Computed values

tetragonal (P42/nmc) ZrO2 with Al on 3.12% of the cation sites and Cl on 1.56% of the anion sites, stress-free, one quasi-random Zr31AlO63Cl cell by DFT (LDA) (remark: the same calculation in r2SCAN+rVV10 missed its lab check) => energy relative to the polar Pca21 phase 4.3 meV per formula unit
HfO$_{2}$ + 3.12 at.% Si + 3.12 at.% Ti (cation basis), orthorhombic Pbca, antipolar, fully relaxed Hf$_{30}$SiTiO$_{64}$ supercell, one special quasi-random structure by r2SCAN+rVV10 (remark: not checked against measurements) => energy relative to the polar Pca21 phase -6.0 meV per formula unit
Hf$_{0.5}$Zr$_{0.5}$O$_{2}$ + 3.12 at.% Sr + 3.12 at.% W (cation basis), orthorhombic Pbca, antipolar, fully relaxed Hf$_{15}$Zr$_{15}$SrWO$_{64}$ supercell, one special quasi-random structure by DFT (LDA) (remark: not checked against measurements) => energy relative to the polar Pca21 phase -18.3 meV per formula unit
P42/nmc tetragonal HfO$_{2}$, Tm on 12.5% of cation sites, compensating O vacancies on 3.12% of O sites, fully relaxed Hf$_{28}$Tm$_{4}$O$_{62}$ supercell, one special quasi-random structure by DFT (LDA) (remark: the same calculation in r2SCAN+rVV10 missed its lab check; the tetragonal cell is distorted, and is tetragonal only on average) => energy relative to the polar Pca21 phase -22.1 meV per formula unit